Calculated properties

Formula	Symmetry	System	Functional	Remark	Result
silver aluminate (AgAlO2)	I-42d	(110) slab, d_slab = 5.2 Å	BLYP	-	ionisation energy 5.54 eV
Nb3C2	R-3c	(0001) slab, d_slab = 15.0 Å	r²SCAN+SOC	-	workfunction 4.75 eV
ULa2O6	P-3m1	(11-20) slab, d_slab = 7.8 Å	r2SCAN	-	ionisation energy 4.92 eV
Mg4Ag3	R-3	-	LAK	doubtful	electronic density of states near the Fermi level (within about 0.4 eV) 0.295 states/eV per atom